Computed values

HSE06 predicts that tetragonal Ti3Au2Pb (P4/mmm, no. 123) has a cell volume per atom of 19 Å3/atom.
PBEsol predicts that tetragonal MgZn8 (I4/mmm, no. 139) has a cell volume per atom of 15 Å3/atom.